Computed values

Task: estimate the DFT (r2SCAN) result for Li2Ta2SeS3 in P3m1 (+0.75% uniaxial strain along [1-100]).
Answer: ε<sub>s</sub> 14.3

Q: What does DFT (r2SCAN) give for KNa<sub>2</sub>Sc<sub>3</sub>Se<sub>6</sub> in #8?
A: The ε<sub>s</sub> is 15.5.

Task: estimate the DFT (PBEsol) result for HfSn2GeO8 in Cmmm.
Answer: ε<sub>s</sub> 18.2

Q: What does r2SCAN+D4 give for Al<sub>5</sub>P<sub>2</sub>AsN<sub>2</sub> in #119?
A: The ε<sub>s</sub> is 11.3.

Task: estimate the DFT (PBEsol) result for CdSiBr<sub>6</sub> in #148 (remark: doubtful).
Answer: ε<sub>s</sub> 16.2

Task: estimate the DFT (PBEsol) result for LiZrIrSn in #216.
Answer: ε<sub>s</sub> 27.6

Task: estimate the DFT (r2SCAN) result for Bi4O7 in P-1 (+1.5% biaxial strain in the (100) plane).
Answer: ε<sub>s</sub> 37.6

Q: What does DFT (r2SCAN) give for AcSBr in #129 ([001] axis strained uniaxially by +2.4%)?
A: The ε<sub>s</sub> is 12.5.

Task: estimate the DFT (PBEsol) result for Ag2AuTlTiS4 in P-42m.
Answer: ε<sub>s</sub> 9.9

Task: estimate the DFT (PBEsol) result for ScBiO<sub>4</sub> in #13 (remark: doubtful: two programs disagree under PBEsol).
Answer: ε<sub>s</sub> 19.8

Q: What does DFT (PBEsol) give for Zn<sub>4</sub>S<sub>3</sub>Se in #115 (at 16 GPa)?
A: The ε<sub>s</sub> is 8.1.

Q: What does DFT (PBEsol) give for scheelite LuNbO4 in I41/a (+1% biaxial strain in the (001) plane)?
A: The ε<sub>s</sub> is 22.6.
Experimentally, unstrained LuNbO4 (C2/c) has a static permittivity of 17.4 (ceramic, microwave frequency (GHz)).

Q: What does DFT (PBEsol) give for PbZn3TeSSe2 in Cm?
A: The ε<sub>s</sub> is 14.9.

Q: What does DFT (r2SCAN) give for InAl<sub>3</sub>Ga<sub>2</sub>N<sub>6</sub> in #8 (under biaxial strain of -1.5% in the (001) plane)?
A: The ε<sub>s</sub> is 9.2.

Q: What does DFT (r2SCAN) give for PbTiO<sub>3</sub> in #160 (using the PbHfO<sub>3</sub> cell parameters)?
A: The ε<sub>s</sub> is 77.2.
Experiment gives unstrained PbTiO3 (perovskite, P4mm) a static permittivity of 200 (approximate value).

Task: estimate the DFT (r2SCAN) result for Na<sub>2</sub>Be<sub>2</sub>SbAs in #187 (superlattice period 1 + 1).
Answer: ε<sub>s</sub> 12.1

Task: estimate the DFT (PBEsol) result for Zn<sub>3</sub>MoO<sub>6</sub> in #146 (under biaxial strain of -2% in the (0001) plane).
Answer: ε<sub>s</sub> 27.6

Task: estimate the DFT (r2SCAN) result for Sr<sub>2</sub>TlIO<sub>6</sub> in #146.
Answer: ε<sub>s</sub> 12.0

Task: estimate the DFT (PBEsol) result for Ba<sub>2</sub>Bi<sub>2</sub>O<sub>2</sub>S<sub>3</sub> in #12.
Answer: ε<sub>s</sub> 40.6

Task: estimate the DFT (r2SCAN) result for RbBaSrO<sub>6</sub>I in #146.
Answer: ε<sub>s</sub> 9.7

Task: estimate the DFT (r2SCAN) result for Zn<sub>6</sub>SSe<sub>2</sub>Te<sub>3</sub> in #6.
Answer: ε<sub>s</sub> 10.2

Q: What does DFT (PBEsol) give for LiAgB<sub>2</sub>Te<sub>4</sub> in #82?
A: The ε<sub>s</sub> is 10.7.

Q: What does DFT (PBEsol) give for BaSr3SbBr5 in Imm2 (-0.8% biaxial strain in the (010) plane) (remark: doubtful)?
A: The ε<sub>s</sub> is 9.1.

Q: What does DFT (PBEsol) give for B2NP in P-4m2 (remark: doubtful)?
A: The ε<sub>s</sub> is 10.5.